compound	space group	functional	remark	result	lab value
Ba$_{5}$SrMg$_{6}$	Immm	r2SCAN	-	ρλ product along the least favorable axis 24.9 ×10⁻¹⁶ Ω m²	-
lammerite (Cu$_{3}$(AsO$_{4}$)$_{2}$)	-	r2SCAN+U	-	formation energy from the elements -1.2 eV per atom	formation enthalpy -1522.6 kJ/mol (298 K)
Nb$_{4}$BBi$_{2}$	I4/m	r2SCAN	-	n(Bi 6p) per atom summed over filled states 3.4; centroid of the occupied Bi 6p PDOS (E$_{F}$ = 0) -3.33 eV	-
Ca$_{2}$Bi$_{2}$O$_{2}$Se$_{3}$	C2/m	r2SCAN	-	EFG V$_{zz}$ (Ca) 3.29 ×10²¹ V/m²; EFG asymmetry parameter η at the Ca site 0.67; abs(C$_{Q}$) for Ca 3.24 MHz; highest Ca NQR frequency 0.662 MHz; EFG V$_{zz}$ (Bi) -21.9 ×10²¹ V/m²; EFG asymmetry parameter η at the Bi site 0.29	-
La$_{8}$Ag$_{2}$In	C2/m	r2SCAN	-	real relative permittivity (n² − k²) at 633 nm -12; ε″(633 nm) 22	-
SrCaZnSb$_{2}$	Cmc2$_{1}$	r2SCAN+rVV10	-	abs(C$_{Q}$) for Ca 1.21 MHz; highest Ca NQR frequency 0.258 MHz; EFG V$_{zz}$ (Zn) 2.09 ×10²¹ V/m²; EFG asymmetry parameter η at the Zn site 0.58; abs(C$_{Q}$) for Zn 6.17 MHz; highest Zn NQR frequency 1.75 MHz	-
PrBC	P212121	r2SCAN	-	cell volume per atom 15 Å³/atom	-
Pt4ZnAl3	I4/mmm	r2SCAN	-	n(Pt 5d) per atom summed over filled states 9.1; centroid of the occupied Pt 5d PDOS (E$_{F}$ = 0) -4.58 eV; n(Zn 3d) per atom summed over filled states 10; centroid of the occupied Zn 3d PDOS (E$_{F}$ = 0) -8.15 eV; n(Al 3p) per atom summed over filled states 2.3; centroid of the occupied Al 3p PDOS (E$_{F}$ = 0) -5.37 eV	-
Mg2Rh3Sn	P-3m1	r2SCAN	-	intraband plasma frequency 4.50 eV; Fermi velocity v$_{F}$ (rms) 7.09 ×10⁵ m/s; ρ·λ 18.9 ×10⁻¹⁶ Ω m²; minimum plasma frequency 3.75 eV; ω$_{p}$,max 4.83 eV; resistivity × MFP along the best axis 16.9 ×10⁻¹⁶ Ω m²	-
GdPS	Pnma	r2SCAN	-	theoretical rate of change of the minimum vertical gap with the natural logarithm of volume 1.58 eV; logarithmic volume derivative of the magnetic moment 0.02; modulus of hydrostatic compression 82.5 GPa	-
Ca$_{2}$Ir$_{2}$InGe$_{3}$	Cm	r2SCAN	metallic, and in good metals electrons carry most of the heat	B/G ratio 1.91; longitudinal speed of sound 3.98 km s⁻¹; shear sound velocity 2.21 km s⁻¹; mean sound velocity v$_{m}$ 2.46 km s⁻¹; Debye temperature (Θ$_{D}$) 271 K; lower limit of lattice thermal conductivity 0.64 W m⁻¹ K⁻¹	-
Ni$_{2}$SnS$_{3}$	P$\bar{3}$m1	r2SCAN	-	cell volume per atom 17 Å³/atom	-
BaAg$_{7}$Al$_{5}$	Imm2	r2SCAN	-	bulk modulus 81 GPa	-
C$_{8}$H$_{16}$CaO$_{9}$P$_{2}$	C2/c	r2SCAN+rVV10	-	n(O 2p) per atom summed over filled states 5.1; O 2p-band center vs. VBM (occupied states) -3.62 eV	-
Zr$_{3}$N$_{2}$	Immm	r2SCAN	-	mean atoms-in-molecules (AIM) basin volume for Zr 16.0 Å³; mean atoms-in-molecules (AIM) basin volume for N 12.7 Å³	-
SbOF	P2$_{1}$/m	r2SCAN+rVV10	-	hole mass m$_{h}$ at 15 degrees from [101] 0.55 m_0; hole effective mass along b 0.83 m_0; hole mass m$_{h}$ at 7 degrees from [10$\bar{1}$] 4.9 m_0	-